Simulation summary

DFT-HSE06 predicts that near-interface O vacancy in SiO2/GaN(1-100) (within a-SiO2, 1.5 Å beyond interface 1, first shell of 2 Si) (remark: one site in one model; one charge is only metastable; the defect moves or rebonds away from this site; a nearby site is lower; a lower state of another sort isn't counted; this method missed its lab check; includes rebonding) has a vertical charge transition level above the GaN VBM (charge +1 → +2) of 0.10 eV and a total mass-weighted displacement, +2/+1 of 9.0 amu^½ Å.